Calculated properties

tetragonal Ge2 N4 Si1 (space group I-42d); PET-OMAD-S (machine-learned potential); atomic volume 11 Å3/atom
orthorhombic Ir3 Ni1 O6 (space group Cmmm); PBE+U; atomic volume 12 Å3/atom
hexagonal Mn1 Te2 Zr6 (space group P-62m), +3% biaxial strain in the (10-10) plane; PET-OMat-S (machine-learned potential); atomic volume 22 Å3/atom
monoclinic C5 Nb1 Ta2 Ti2 (space group C2/m); SevenNet-0 (machine-learned potential); atomic volume 11 Å3/atom